InAs (indium arsenide), vacancy on the In sublattice, in the growth that favours it most
functional: r2SCAN+rVV10 with HSE06 band edges
formation energy with Fermi level at valence band top (charge +1): 2.10 eV
formation energy with Fermi level at valence band top (charge 0): 2.53 eV
formation energy with Fermi level at valence band top (charge -3): 4.24 eV

rhombohedral TeO₃ (tellurium trioxide) (R3̄c), N dopant on an O site, in equilibrium with the phases into which the crystal would decompose
functional: r2SCAN with HSE06 band edges
formation energy with Fermi level at valence band top (charge +3): 0.44 eV
formation energy with Fermi level at valence band top (charge +2): 1.51 eV
formation energy with Fermi level at valence band top (charge 0): 4.84 eV
formation energy with Fermi level at valence band top (charge -1): 7.69 eV

orthorhombic ruthenium ditelluride, Br dopant on a Te site, in the growth that favours it most
functional: r2SCAN with HSE06 band edges
formation energy with Fermi level at valence band top (charge +1): 1.11 eV
formation energy with Fermi level at valence band top (charge 0): 1.57 eV
formation energy with Fermi level at valence band top (charge -1): 2.37 eV

ZnSc2S4 (Fd-3m), F on S's site, in the growth that favours it most
functional: r2SCAN with HSE06 band edges
formation energy with Fermi level at valence band top (charge +1): -1.00 eV
formation energy with Fermi level at valence band top (charge 0): 0.56 eV